First-principles data

formula  space group  case  functional  remark  oxygen-17 hyperfine interaction tensor eigenvalue closest to zero [MHz]  ¹⁷O principal hyperfine coupling constant (middle by magnitude) [MHz]  ¹⁷O HFC principal value Aii (greatest in magnitude) [MHz]  core contribution to the ¹⁷O Fermi contact term [MHz]
low quartz (silicon(IV) oxide)  -  complex of a substitutional N impurity at the O site and a substitutional B impurity at the Si site, charge -1, spin 1/2, about C1 symmetry, nucleus: O with 1 B at 1.47 Å and 1 Si at 1.58 Å, 2.43 Å from the atom with the most spin  HSE06  -  0.25  0.72  -12.1  3.14
monoclinic HfO2  P21/c  P on O's site, charge +2, spin 1/2, on the O site with 3 Hf at a mean 2.08 Å, about C1 symmetry, nucleus: O with 4 Hf at 2.04 to 2.27 Å, 2.55 Å from the atom with the most spin  HSE06  this charge is never the stable one  -9.03  -9.20  -19.7  2.52